We ran revTPSS on a H substitutional on O (HO) (next to 2 Fe) in barium iron tantalate (Ba₂FeTaO₆) (No. 123) (H doping level: 16.7%) (remark: doubtful) and found that its net spin moment of the cell is 3.84 μB and its largest spin moment on one atom is 3.410 μB. We ran r²SCAN on a Sb substitutional on Te (SbTe) (next to 1 Cd and 3 Zn) in Cd₃ZnSeTe₃ (No. 160) (sublattice concentration 1/12) (remark: doubtful: the moment doesn't fit the electron count, so bands are partly filled on this k-mesh) and found that its net spin moment of the cell is 0.562 μB and its largest spin moment on one atom is 0.095 μB. We ran PBE on a Se substitutional on Cl (SeCl) (7-fold site) in Cs₂LiCl₃ (No. 11) (sublattice concentration 1/12) and found that its net spin moment of the cell is 1.002 μB and its largest spin moment on one atom is 0.502 μB. We ran PBE on a neutral vacancy on the Zn sublattice (VZn) in zinc silicate phase II (cell size N_atoms = 28) and found that its net spin moment of the cell is 2 μB and its largest spin moment on one atom is 0.193 μB. When a neutral vacancy on the Cd sublattice (VCd) (site 1 of 3) in Cd₅ZnO₆ (No. 164) (cell size N_atoms = 36) is calculated with r²SCAN, the net spin moment of the cell is 1.997 μB and the largest spin moment on one atom is 0.201 μB. When a P substitutional on O (PO) (site 3 of 3) in Ba₃Zr₂O₇ (No. 139) (sublattice concentration 1/14) is calculated with PBEsol (remark: doubtful), the net spin moment of the cell is 0.333 μB and the largest spin moment on one atom is 0.096 μB. We ran PW91 on a neutral Sb vacancy (site 1 of 6) in InGa4AlSb6 (P3m1) (36-atom cell) (remark: doubtful) and found that its net spin moment of the cell is 0.079 μB and its largest spin moment on one atom is 0.005 μB. We ran revPBE on a neutral Zr vacancy in anatase-type ZrO2 (I41/amd) (30-atom cell) and found that its net spin moment of the cell is 4 μB and its largest spin moment on one atom is 0.626 μB. We ran r²SCAN on the neutral N self-interstitial (Nᵢ) in Zr₃Si₃N₈ (No. 146) (cell size N_atoms = 28) (remark: doubtful) and found that its net spin moment of the cell is 1 μB. We ran r²SCAN+D4 on a N substitutional on O (NO) in HCdOCl (No. 186) (sublattice concentration 1/8) and found that its net spin moment of the cell is 1 μB and its largest spin moment on one atom is 0.192 μB. We ran PBE+D3 on a neutral Ga vacancy in a sheet of GaSe (36-atom cell) (remark: doubtful) and found that its net spin moment of the cell is 0.433 μB and its largest spin moment on one atom is 0.019 μB. We ran PBEsol+U on a Hf substitutional on Bi (Hf_{Bi}) in tetragonal scheelite bismuth vanadate (sublattice concentration 1/4) and found that its net spin moment of the cell is 1.001 μB and its largest spin moment on one atom is 0.946 μB. When N substituting for O (2-fold site) in Sr2HfZrO6 (I4/m) (1 in 18) is calculated with r²SCAN+D3(BJ), the net spin moment of the cell is 1 μB and the largest spin moment on one atom is 0.634 μB. When a neutral vacancy on the Si sublattice (VSi) (site 3 of 5) in SnSi₅C₆ (No. 156) (cell size N_atoms = 48) is calculated with r²SCAN (remark: doubtful), the net spin moment of the cell is 0.249 μB and the largest spin moment on one atom is 0.314 μB. We ran r²SCAN+D3(BJ)-ATM on a Ge substitutional on N (GeN) (site 6 of 6) in In₂GaAl₃N₆ (No. 156) (sublattice concentration 1/18) and found that its net spin moment of the cell is 1 μB and its largest spin moment on one atom is 0.209 μB. When a neutral vacancy on the Al sublattice (VAl) (site 1 of 2) in InAl₂BP₄ (No. 156) (cell size N_atoms = 32) is calculated with PBE+D3(BJ) (remark: doubtful: the moment doesn't fit the electron count, so bands are partly filled on this k-mesh), the net spin moment of the cell is 0.764 μB and the largest spin moment on one atom is 0.112 μB. When a Sb substitutional on Ge (SbGe) in germanium nitride (Ge₃N₄) (No. 220) (sublattice concentration 1/12) is calculated with PBE (remark: doubtful), the net spin moment of the cell is 0.477 μB and the largest spin moment on one atom is 0.159 μB. We ran PBE on a N substitutional on O (NO) (next to 3 Al) in In₂GaAlO₆ (No. 187) (sublattice concentration 1/18) and found that its net spin moment of the cell is 1.001 μB and its largest spin moment on one atom is 0.550 μB. We ran r²SCAN+rVV10 on a W substitutional on Nb (WNb) in ferroelectric lithium niobate (No. 161) (sublattice concentration 1/8) (remark: doubtful) and found that its net spin moment of the cell is 0.333 μB and its largest spin moment on one atom is 0.158 μB. When a neutral O interstitial in SiO2 (P6322) (36-atom cell) is calculated with PBE, the net spin moment of the cell is 2 μB. We ran PBE on neutral Cu on the In site (CuIn) in chalcopyrite copper indium diselenide (cell size N_atoms = 32) (remark: doubtful) and found that its net spin moment of the cell is 0.411 μB and its largest spin moment on one atom is 0.040 μB. We ran r²SCAN+D3(BJ) on neutral Te on the Ga site (TeGa) (site 4 of 4) in Ga₄TeSeS₂ (No. 156) (cell size N_atoms = 32) (remark: doubtful) and found that its net spin moment of the cell is 0.998 μB. When a Sb substitutional on Se (SbSe) (site 1 of 3) in Zn₆S₂Se₃Te (No. 156) (sublattice concentration 1/9) is calculated with PBEsol+D3(BJ) (remark: doubtful), the net spin moment of the cell is 0.132 μB and the largest spin moment on one atom is 0.024 μB. We ran PBE on a Zn substitutional on In (ZnIn) in InAlS₃ (No. 155) (sublattice concentration 1/6) (remark: doubtful) and found that its net spin moment of the cell is 1 μB. We ran LDA on As substituting for C in Al2CS (R3m) (under -2% of biaxial strain in the (0001) plane (on the ordered crystal's own axes), 1 in 7) (remark: doubtful) and found that its net spin moment of the cell is 0.003 μB and its largest spin moment on one atom is 0.000 μB. We ran r²SCAN on a neutral vacancy on the Si sublattice (VSi) (site 9 of 11) in GeSi₁₁ (No. 156) (cell size N_atoms = 36) (remark: doubtful) and found that its net spin moment of the cell is 0.125 μB and its largest spin moment on one atom is 0.021 μB. When Bi substituting for Ge (site 5 of 5) in SiGe5N8 (Pm) (1 in 10) is calculated with PBE (remark: doubtful), the net spin moment of the cell is 0.500 μB and the largest spin moment on one atom is 0.112 μB. When the neutral N self-interstitial (Nᵢ) in willemite-II silicon nitride (No. 220) (cell size N_atoms = 28) is calculated with r²SCAN, the net spin moment of the cell is 1 μB and the largest spin moment on one atom is 0.249 μB. We ran LAK on the neutral Hf self-interstitial (Hfᵢ) in HfTiS₄ (No. 164) (cell size N_atoms = 24) (remark: doubtful) and found that its net spin moment of the cell is 0.316 μB and its largest spin moment on one atom is 0.090 μB. When a neutral vacancy on the Mn sublattice (VMn) in cubic perovskite barium manganite (cell size N_atoms = 40) is calculated with r²SCAN, the net spin moment of the cell is 1 μB and the largest spin moment on one atom is 2.392 μB. When a neutral Al vacancy (next to 2 As and 2 Sb) in Al5PSbAs3 (P1) (30-atom cell) is calculated with LDA (remark: doubtful), the net spin moment of the cell is 0.000 μB and the largest spin moment on one atom is 0.000 μB. We ran LDA on a F substitutional on O (FO) (4-fold site) in Sr₂RuHfO₆ (No. 87) (F doping level: 8.33%) and found that its net spin moment of the cell is 2.95 μB and its largest spin moment on one atom is 1.115 μB.